Simulation summary

We ran HSE06 on Zn_Si in beta-SiC (neutral defect with 2 unpaired electrons) (remark: rough, as its spin state depends on the k-points) and found that its d_NN(Zn–C) is 1.96 Å, its Zn–C stretching force constant for the nearest C atom is 9.4 eV/Å², its d(Zn–C) for the 2nd–4th nearest C atoms is 2.08 Å and its Zn–C stretching force constant for the 2nd to 4th nearest C atoms is 3.2 eV/Å².